First-principles data

1. Ba2PtAl (R3m): WC near-Fermi-level density of states (DOS, window half-width ≈ 0.2 eV) 1.051 states/eV per atom, average Fermi velocity 2.923 10⁵ m/s
2. Mg3CuN (Pm-3m): rSCAN near-Fermi-level density of states (DOS, window half-width ≈ 0.2 eV) 0.272 states/eV per atom